gas-phase reaction RhH(PF3)4 → Rh(PF3)4 + H | PBE0-D3(BJ) | R(Rh-H_LG) in the reactant, LG = leaving group: 1.593 Å | total Mayer-Wiberg bond order to the leaving ligand: 0.52 | relaxed force constant of the bond that breaks: 243 N/m | q_Bader(LG), reactant (LG = leaving group): -0.11 e | non-ZPE-corrected dissociation energy to fragments in their unrelaxed geometries: 330 kJ mol⁻¹